First-principles data

When rhombohedral ScTlSe2 (space group R-3m) is calculated with MACE-MPA-0 (machine-learned potential), the volume is 26.6 Å³ per atom. When a neutral Ag-on-Au antisite defect (9-fold site) in orthorhombic Au8Ag3Ga2 (space group Cmmm) (26-atom supercell, referenced to the pure elements) is calculated with r2SCAN, the defect formation energy is 0.22 eV.